low-density amorphous InGaZnO₄ (5.53 g/cm³), H atom (neighbours Zn at 1.66 Å (which has 3 O), Zn at 1.68 Å (3 O); nearest O at 2.67 and 2.83 Å) at an O vacancy holding one H (charge +1; as H on metal; the missing O was bonded to 1 In and 2 Zn; nearest metals Zn at 1.5 Å, Zn at 1.6 Å, In at 2.5 Å, Ga at 2.9 Å and Zn at 3.4 Å); LAK on r2SCAN geometries (remark: such values missed their lab check, which had only other elements; a learned potential made the glass); quadrupolar coupling C_Q(²H) 0.060 MHz; EFG asymmetry parameter η 0.57
SiO₂ (amorphous), one Ne atom, single-cell bottleneck in a ring containing 9 silicon and 9 oxygen atoms, center-to-nearest-atom distance 2.22 Å in the pristine glass, closest approach 2.41 Å between Ne and O, evaluated at the transition state; r2SCAN+rVV10 (remark: a learned potential made the glass); atoms-in-molecules (AIM) charge on neon -0.03 e; maximum displacement d_max of any glass atom 0.20 Å; deformation energy of the glass 0.10 eV